{"compound": "Au₂AgInSn", "space_group": "P-6m2, no. 187", "method": "MACE-MPA-0 (machine-learned potential)", "atomic volume [Å³/atom]": 23.3}
{"compound": "MgHgH₃F", "space_group": "Amm2, no. 38", "system": "at 4 GPa", "method": "MACE-MPA-0 (machine-learned potential)", "atomic volume [Å³/atom]": 11.5}